Q: What does SCAN+rVV10 give for the magnesium lanthanum antimonide Mg8LaSb6 in #148?
A: The calculated bandgap energy is 0.00 eV.

Task: estimate the TASK result for Ge2PtSe2Te2 in C2/m.
Answer: calculated bandgap energy 0.63 eV